Crystal	Space group	System	Theory	Energy of the highest-frequency phonon mode [meV]
Pd2PtAg	Cmmm	-	PBEsol + SOC	29
layered hexagonal MgMoN<sub>2</sub>	-	negative charge carriers (e⁻)	PBEsol on HSE06 bands + SOC	96
Y<sub>3</sub>Sc<sub>2</sub>Cu<sub>3</sub>	Immm	-	DFT-r2SCAN	30
YPtIn	P-62m	-	DFT-r2SCAN	23